## the aqueous cleavage of the Ge-Si bond of Ge(SiH3)(OH)2-SiH3 (a cluster model of SiGe) by OH⁻, no further explicit waters, etchant at 1 mol/L, associative path
PBE0-D3(BJ)/SMD//B3LYP-D4 results
remark: this method missed its lab check; with so few waters the barrier may be far off; ωB97M-V's barriers for Ge and SiGe are far above those from measured etch rates
overall free-energy barrier ΔG‡ (25 °C, largest climb from the reactants or any earlier minimum): 53.5 kJ mol⁻¹
log10 of the Eyring rate constant per bond (s⁻¹) at 25 °C and 1 M etchant: 3.4

## cleavage of the Zr–O bond by HF in water for the ZrF3-OZr(OH)3 cluster model of ZrO2, 3 extra explicit H2O, [etchant] = 1 M, incoming ligand coordinates to the metal first
ωB97M-V/SMD//B3LYP-D4 results
remark: this method missed its lab check; the metal has fewer neighbors than in many solids, so may react far more easily than its film; the metal may hold too few waters; ωB97M-V's barriers on metals are below measured ones; forms with a further bridge, which can be much lower, were left out
overall free-energy barrier ΔG‡ (25 °C, largest climb from the reactants or any earlier minimum): 67.5 kJ mol⁻¹
log10 of the Eyring rate constant per bond (s⁻¹) at 25 °C and 1 M etchant: 1.0